First-principles data

- monoclinic Cu2HgGeS3Se (Cm), (010) surface plane, film thickness 11.7 Å: HSE06 hybrid DFT theoretical bandgap energy 1.6 eV
- orthorhombic Cs4CuAg3O4 (Fmm2): r2SCAN+D3(BJ) cell volume per atom 26 Å³/atom
- trigonal RbNiInCl6 (P312), (11-20) surface plane, film thickness 6.3 Å: HSE06 hybrid DFT γ_surf 0.1 J/m^2
- monoclinic Na2Sb2SeS3 (Pm): DFT (PBEsol) optical transition energy (median) 3.433 eV, energy of mixing ΔE_mix (reference states: NaSbSe2 and NaSbS2, both in space group R-3m) 4.370 meV/atom
- orthorhombic Ga7AsSb6 (Imm2), S_Sb (site 3 of 3), substituted fraction x = 1/12: DFT (PBEsol) (remark: doubtful) ΔE_sub -0.2 eV
- tetragonal Mg2Rh2Zn (P4/mbm), (101) surface plane, film thickness 13.2 Å: HSE06 hybrid DFT theoretical bandgap energy 0.0 eV
- Sr2Pt4Ga3As (C222), Ni substituting for Pt (site 1 of 3), 1 in 12: r2SCAN meta-GGA (remark: doubtful: the cells may differ in a second way, such as a distortion that only some of them made, so their differences needn't come from the stated change) electronic DOS in a window of about ±0.4 eV centered on the Fermi energy 0.406 states/eV per atom
- monoclinic CuSnBiSe3 (P2_1/m): DFT (PBEsol) lowest zone-center optical phonon frequency (negative if imaginary) 15.45 cm⁻¹
- TiNb2Mo (F-43m), (110) surface, 4.5 Å film: DFT (PBEsol) electronic DOS in a window of about ±0.2 eV centered on the Fermi energy 1.468 states/eV per atom
- monoclinic Ba2VSe4 (P2_1/m): PET-OMat-S (machine-learned potential) cell volume per atom 32 Å³/atom
- rhombohedral SbSe2 (R-3m), sheet, 4L: r2SCAN+D3(BJ) average nearest-neighbour interatomic distance 2.771 Å, thickness between the outermost atoms 22.02 Å, average interlayer spacing 6.235 Å
- Cd2OSe (Cmc21), (110) surface, 10.8 Å film: HSEsol (remark: doubtful: this k-mesh is coarse for a metal) E_vac − E_CBM 4.7 eV